Simulation summary

PBE gives monoclinic Al4F3N3 (C2, no. 5) a minimum first-shell coordination distance d_min of Al of 1.854 Å and a largest Al–ligand distance in the first coordination shell of 2.142 Å.
r2SCAN predicts that monoclinic In2GaAlO6 (indium gallium aluminum oxide) (Cm, no. 8) has a minimum first-shell coordination distance d_min of Al of 1.770 Å and a largest Al–ligand distance in the first coordination shell of 1.831 Å.
PBEsol gives monoclinic intermetallic CoNiCuAl3 (Pm, no. 6) a minimum first-shell coordination distance d_min of Al of 2.444 Å and a largest Al–ligand distance in the first coordination shell of 3.068 Å.
PBE predicts that ScAlO3 (C2/m) has a minimum first-shell coordination distance d_min of Al of 1.810 Å and a largest Al–ligand distance in the first coordination shell of 2.139 Å.
PBEsol predicts that monoclinic intermetallic TaNbAl6 (C2/m, no. 12) has a minimum first-shell coordination distance d_min of Al of 2.701 Å and a largest Al–ligand distance in the first coordination shell of 2.869 Å.
PBE gives Ga3AlN4 (Pm) a minimum first-shell coordination distance d_min of Al of 1.906 Å and a largest Al–ligand distance in the first coordination shell of 1.918 Å.
PBEsol gives monoclinic Al3AsGaP3 (Cm, no. 8) a minimum first-shell coordination distance d_min of Al of 2.359 Å and a largest Al–ligand distance in the first coordination shell of 2.449 Å.
PBEsol predicts that monoclinic Cr2AlAs (chromium aluminum arsenide) (P21, no. 4) has a minimum first-shell coordination distance d_min of Al of 2.459 Å and a largest Al–ligand distance in the first coordination shell of 3.034 Å.
PBE gives monoclinic AlIn2GaN4 (aluminum indium gallium nitride) (Cm, no. 8) a minimum first-shell coordination distance d_min of Al of 1.887 Å and a largest Al–ligand distance in the first coordination shell of 1.986 Å.
PBE predicts that Co2CuAl3 (C2/m) has a minimum first-shell coordination distance d_min of Al of 2.467 Å and a largest Al–ligand distance in the first coordination shell of 2.749 Å.
PBE gives monoclinic Ga5AlN6 (gallium aluminum nitride) (Cm, no. 8) a minimum first-shell coordination distance d_min of Al of 1.905 Å and a largest Al–ligand distance in the first coordination shell of 1.920 Å.
PBE gives monoclinic AlNbO4 (C2/m) a minimum first-shell coordination distance d_min of Al of 1.869 Å and a largest Al–ligand distance in the first coordination shell of 1.993 Å.
PBE gives monoclinic intermetallic Cu3Al5 (Pm, no. 6) a minimum first-shell coordination distance d_min of Al of 2.564 Å and a largest Al–ligand distance in the first coordination shell of 2.954 Å.
PBEsol predicts that monoclinic AlGa3N3P (Cm, no. 8) has a minimum first-shell coordination distance d_min of Al of 1.940 Å and a largest Al–ligand distance in the first coordination shell of 1.951 Å.
PBE predicts that monoclinic intermetallic Be5Fe2Al4 (C2/m, no. 12) has a minimum first-shell coordination distance d_min of Al of 2.466 Å and a largest Al–ligand distance in the first coordination shell of 2.990 Å.
PBEsol gives Al4AsSb3 (Cm) a minimum first-shell coordination distance d_min of Al of 2.475 Å and a largest Al–ligand distance in the first coordination shell of 2.697 Å.
PBE gives monoclinic GaAlSb2 (gallium aluminum antimonide) (Cm, no. 8) a minimum first-shell coordination distance d_min of Al of 2.808 Å.
PBE predicts that monoclinic In2GaAlSb4 (indium gallium aluminum antimonide) (Cm, no. 8) has a minimum first-shell coordination distance d_min of Al of 2.693 Å and a largest Al–ligand distance in the first coordination shell of 2.728 Å.
PBE predicts that GaAl5P3As3 (Cm) has a minimum first-shell coordination distance d_min of Al of 2.384 Å and a largest Al–ligand distance in the first coordination shell of 2.477 Å.
PBE predicts that monoclinic Al4B3P7 (Cm, no. 8) has a minimum first-shell coordination distance d_min of Al of 2.294 Å and a largest Al–ligand distance in the first coordination shell of 2.409 Å.
PBE gives monoclinic InGa2AlP4 (indium gallium aluminum phosphide) (Pm, no. 6) a minimum first-shell coordination distance d_min of Al of 2.361 Å and a largest Al–ligand distance in the first coordination shell of 2.431 Å.
PBE gives monoclinic Al2In4N3P3 (Cm, no. 8) a minimum first-shell coordination distance d_min of Al of 1.883 Å and a largest Al–ligand distance in the first coordination shell of 1.995 Å.
LDA predicts that monoclinic Sc2InAlN4 (scandium indium aluminum nitride) (P2/m, no. 10) has a minimum first-shell coordination distance d_min of Al of 2.114 Å and a largest Al–ligand distance in the first coordination shell of 2.156 Å.
PBEsol gives monoclinic intermetallic CoPtAl2 (P2/m, no. 10) a minimum first-shell coordination distance d_min of Al of 2.482 Å and a largest Al–ligand distance in the first coordination shell of 3.047 Å.
PBE predicts that monoclinic InAl3N4 (indium aluminum nitride) (Pm, no. 6) has a minimum first-shell coordination distance d_min of Al of 1.850 Å and a largest Al–ligand distance in the first coordination shell of 1.968 Å.
PBEsol predicts that monoclinic Sc4GaAl3N8 (scandium gallium aluminum nitride) (Pm, no. 6) has a minimum first-shell coordination distance d_min of Al of 1.985 Å and a largest Al–ligand distance in the first coordination shell of 2.185 Å.
PBEsol gives monoclinic Cs3AlO3 (cesium aluminum oxide) (P21/c, no. 14) a minimum first-shell coordination distance d_min of Al of 1.759 Å and a largest Al–ligand distance in the first coordination shell of 1.843 Å.
PBEsol predicts that monoclinic intermetallic RuCuAl4 (P21/m, no. 11) has a minimum first-shell coordination distance d_min of Al of 2.470 Å and a largest Al–ligand distance in the first coordination shell of 3.104 Å.
PBE+D3(BJ) gives monoclinic AlB7N6P2 (Pm, no. 6) a minimum first-shell coordination distance d_min of Al of 2.565 Å and a largest Al–ligand distance in the first coordination shell of 2.729 Å.
LDA gives monoclinic ScGa2AlO6 (scandium gallium aluminum oxide) (Cm, no. 8) a minimum first-shell coordination distance d_min of Al of 1.875 Å and a largest Al–ligand distance in the first coordination shell of 2.021 Å.
LDA gives monoclinic AlAsGa5P5 (Cm, no. 8) a minimum first-shell coordination distance d_min of Al of 2.372 Å and a largest Al–ligand distance in the first coordination shell of 2.485 Å.